Formula; System; Functional; Remark; one third of the trace of the optical dielectric tensor
tetragonal (P42/nmc) ZrO2 with Ce on 12.5% of the cation sites; clamped to the polar phase's (001) plane at +2% biaxial strain, in its own lowest orientation, one quasi-random Zr28Ce4O64 cell; LDA; "not checked against measurements; the tetragonal cell is distorted, and is tetragonal only on average"; 5.53
tetragonal (P42/nmc) HfO2 with Lu on 6.25% of the cation sites and Ta on 6.25% of the cation sites; stress-free, one quasi-random Hf28Lu2Ta2O64 cell; r²SCAN+rVV10; "not checked against measurements; the tetragonal cell is distorted, and is tetragonal only on average"; 4.76